Task: estimate the RPBE result for a 2D sheet of BrPZn2 (bilayer, parallel stacking, Br over Br) (remark: doubtful).
Answer: ionization potential 4.2 eV

Q: What does rev-vdW-DF2 give for a 2D sheet of BiSbSnTe4 (bilayer, one layer rotated by 180°, Te over deeper-lying Te) (remark: doubtful)?
A: The ionization potential is 5.0 eV.